DFT results

According to rigid-ion Morse (force field), MgZnO₂ [P4/mmm] (+1.5% biaxial strain in the (001) plane) has an energy relative to the unstrained cell of 4.056 meV/atom and a mean in-plane stress, positive in tension of 4.478 GPa.